{"formula": "Al6 Ge2 Rh1", "sg": "P-62m", "xc": "HSE06", "density of states N(E) averaged over approximately E_F ± 0.2 eV [states/eV per atom]": 0.157}